1. the reaction Ta(NH3)Cl2* → TaCl2* + NH3* on N-terminated ε-TaN(10-11): optB88-vdW//rev-vdW-DF2 (remark: this method puts whole depositions too far uphill) ΔE$_{rxn}$ (species adsorbed separately) -0.48 eV
2. reaction MoCl* + H* → Mo* + HCl* on Mo/Si-terminated tetragonal MoSi2(110): r²SCAN+rVV10//rev-vdW-DF2 (remark: this method puts whole depositions too far uphill) ΔE$_{rxn}$ (species adsorbed separately) 1.97 eV
3. SiBrI* → SiI* + Br* on the Si-terminated Mo$_3$Si(110) surface: rev-vdW-DF2 (remark: not checked against measurements) ΔE$_{rxn}$ (species adsorbed separately) 0.00 eV
4. otherwise hydrogen-terminated Si(001) 2x1 surface with rebonded SB-type steps, reaction SiH2(g) → SiH2* (addition to dangling bonds; the Si atom bridges the two sites) at two neighbouring rebonded atoms at a step's foot (bare Si and bare Si), 4.73 nm² slab cell: rev-vdW-DF2//r²SCAN+rVV10 (remark: not checked against measurements; a structure isn't fully relaxed) energy of the product relative to the separated reactants -3.91 eV
5. the reaction Ta(CH3O)* → Ta* + CH3O* on Al-terminated Al3Ta(110): r²SCAN+rVV10//rev-vdW-DF2 (remark: this method puts whole depositions too far uphill) ΔE$_{rxn}$ (species adsorbed separately) 0.80 eV
6. CHCHCH* → CHCHC* + H* on the Al-terminated RuAl(100) surface: optB88-vdW//rev-vdW-DF2 (remark: not checked against measurements) ΔE$_{rxn}$ (species adsorbed separately) 0.78 eV
7. reaction RhCp(CO)* → Rh(CO)* + (Cp)* on Rh(111): rev-vdW-DF2 (remark: this method puts whole depositions too far uphill) ΔE$_{rxn}$ (species adsorbed separately) -0.08 eV
8. reaction Al(N(CH3)2)I* → Al(N(CH3)2)* + I* on Al-terminated θ-CuAl2(001): r²SCAN+rVV10//rev-vdW-DF2 (remark: this method puts whole depositions too far uphill) ΔE$_{rxn}$ (species adsorbed separately) 0.40 eV
9. the reaction Mo(NH3)I* → Mo(NH2)I* + H* on Mo/N-terminated β-Mo2N(001): optB88-vdW//rev-vdW-DF2 (remark: this method puts whole depositions too far uphill; the program warned about an electronic state) ΔE$_{rxn}$ (species adsorbed separately) -0.95 eV
10. reaction WF6* + SiI3* → WF5* + SiFI3* on the Si-terminated tetragonal WSi2(112) surface: rev-vdW-DF2 (remark: this method puts whole depositions too far uphill) ΔE$_{rxn}$ (species adsorbed separately) 0.18 eV
11. model SiOCH: methylated a-SiO$_2$, 2.8 Si-CH$_3$ nm⁻², 1.4 OH nm⁻², reaction O-[C3H9Si]* + CoCp2 → O-Co(C5H5)* + [C3H9Si]C5H5 (CoCp2 = bis(cyclopentadienyl)cobalt) at a full inhibitor layer of (dimethylamino)trimethylsilane (bound by SiMe3(NMe2) + H* → SiC3H9* + C2H7N; 0.7 per nm²), lateral cell area: 1.45 nm²: HSE06-D3(BJ)//r²SCAN+rVV10 (remark: not checked against measurements; its electronic state is in doubt; one patch of a glass that a learned potential made; the slab may have a lower form) energy of the separated products relative to the separated reactants 1.42 eV
12. CH$_3$CH(CH$_3$)NC(CH$_2$)NC(CH$_3$)CH$_3$(ads) → CH$_3$CH(CH$_2$)NC(CH$_2$)NC(CH$_3$)CH$_3$(ads) + H(ads) on NiSi(111) with mixed Ni/Si termination: RPBE//rev-vdW-DF2 (remark: not checked against measurements; the surface itself rearranges) ΔE$_{rxn}$ (species adsorbed separately) -0.76 eV